Q: What does RPBE harmonic vibrations give for +2% strained Pt/Ru/Ir(111) at 50 °C?
A: The C-O stretch of atop CO is 2059 cm⁻¹.

Q: What does RPBE harmonic vibrations give for the iridium (111) facet at a temperature of 400 °C and a strain of +1.5%?
A: The C-O stretch of atop CO is 2043 cm⁻¹.

Task: estimate the RPBE harmonic vibrations result for Rh(111) at −2% strain, 220 °C.
Answer: C-O stretch of atop CO 2032 cm⁻¹